Computed values

At the PBEsol level, a neutral La-on-Nb antisite (site 2 of 2) in LaYNb2O8 (C2) (24-atom cell) shows a total spin magnetic moment of the cell of 2 μ_B and a maximum site-projected spin moment of 0.291 μ_B. At the PBEsol level, S substituting for F in elpasolite Cs2NaYF6 (Fm-3m) (16.7% S) shows a total spin magnetic moment of the cell of 1 μ_B and a maximum site-projected spin moment of 0.966 μ_B. According to PBE, a neutral tantalum vacancy (VTa) (site 2 of 2) in LaO8Ta2Y (P2, No. 3) (24-atom supercell) has a total spin magnetic moment of the cell of 1 μ_B and a maximum site-projected spin moment of 0.211 μ_B. At the r²SCAN level, nitrogen on the sulfur site (NS) in B1 SSr (1/27 substitution) shows a total spin magnetic moment of the cell of 1 μ_B. At the r²SCAN level, iron on the cobalt site (FeCo) (6-fold site) in Co3S4 (I41/amd, No. 141) (1/12 substitution) shows a total spin magnetic moment of the cell of 12.78 μ_B and a maximum site-projected spin moment of 2.148 μ_B. According to r2SCAN+rVV10, thallium on the silicon site (TlSi) in Ge11Si (P3m1, No. 156) (1/4 substitution) (remark: doubtful: the moment doesn't fit the electron count, so bands are partly filled on this k-mesh) has a total spin magnetic moment of the cell of 0.567 μ_B and a maximum site-projected spin moment of 0.042 μ_B. At the r²SCAN level, a neutral aluminum vacancy (VAl) in AlBBaF2O3 (P-62c, No. 190) (48-atom supercell) shows a total spin magnetic moment of the cell of 3 μ_B and a maximum site-projected spin moment of 0.656 μ_B. According to PBEsol, silver on the cadmium site (AgCd) in ordered Cd0.5Zn0.5S (P3m1, No. 156) (1/9 substitution) (remark: doubtful) has a total spin magnetic moment of the cell of 0.499 μ_B and a maximum site-projected spin moment of 0.086 μ_B. According to LDA, a neutral molybdenum vacancy (VMo) (next to 6 S) in MoSSe (P-6m2, No. 187) (24-atom supercell) (remark: doubtful: the moment doesn't fit the electron count, so bands are partly filled on this k-mesh) has a total spin magnetic moment of the cell of 1.825 μ_B and a maximum site-projected spin moment of 0.254 μ_B. According to PBE+D3(BJ), Cd substituting for Ga in In3GaSe3S (P3m1) (1 in 4) (remark: doubtful: the moment doesn't fit the electron count, so bands are partly filled on this k-mesh) has a total spin magnetic moment of the cell of 0.553 μ_B and a maximum site-projected spin moment of 0.056 μ_B. According to optB88-vdW, a neutral niobium-on-germanium antisite defect (NbGe) (site 2 of 2) in Ge2NbO8Sc (I-4, No. 82) (24-atom supercell) (remark: doubtful) has a total spin magnetic moment of the cell of 0.000 μ_B and a maximum site-projected spin moment of 0.000 μ_B. According to revPBE, a neutral arsenic interstitial (As_i) in As2In3P (I-4m2, No. 119) ((001)-oriented, in-plane biaxial strain of -1.5%, supercell size 30 atoms) (remark: doubtful: the moment doesn't fit the electron count, so bands are partly filled on this k-mesh) has a total spin magnetic moment of the cell of 0.855 μ_B and a maximum site-projected spin moment of 0.336 μ_B. According to PBEsol, a neutral tellurium-on-lead antisite defect (TePb) (next to 2 S and 4 Te) in ordered PbTe0.5S0.5 (P4/mmm, No. 123) (32-atom supercell) (remark: doubtful: the moment doesn't fit the electron count, so bands are partly filled on this k-mesh) has a total spin magnetic moment of the cell of 0.520 μ_B and a maximum site-projected spin moment of 0.110 μ_B. According to PBE, carbon on the nitrogen site (CN) (site 3 of 6) in N8TeWZn6 (Pm, No. 6) (6.25% C substitution) has a total spin magnetic moment of the cell of 1 μ_B and a maximum site-projected spin moment of 0.518 μ_B. According to LDA, nitrogen on the oxygen site (NO) (site 1 of 3) in GeO6Si2 (C2, No. 5) (4.17% N substitution) has a total spin magnetic moment of the cell of 1 μ_B and a maximum site-projected spin moment of 0.302 μ_B. At the PBE level, a neutral tungsten vacancy (VW) in Li2NiO8W2 (P-1, No. 2) (26-atom supercell) shows a total spin magnetic moment of the cell of 4 μ_B and a maximum site-projected spin moment of 0.805 μ_B.